First-principles data

DFT (PBEsol) predicts that randomly placed Si atoms on Ni sites in Ni2Si [Pnma] (6.2 per 100 lattice sites, or 9% of the Ni sites) has a N(E<sub>F</sub>) of 0.40 states/(eV atom).
RPBE ΔSCF on r²SCAN+rVV10 geometries gives a C atom (in C12H11Mo; bonded to 2 C and Mo, and to 2 Mo of the surface) of reacted Mo(C6H6)2 (split into C12H11Mo (on Mo) and H (on Mo)) on Mo(110) (clean surface) (surface coverage 0.89 nm⁻²) (remark: not checked against measurements; other products may be lower) a core-level C 1s binding-energy shift (relative to C bonded to H, 2 C and Mo in gaseous Mo(C6H6)2, after adding the adsorbate-free surface's work function) of -1.23 eV.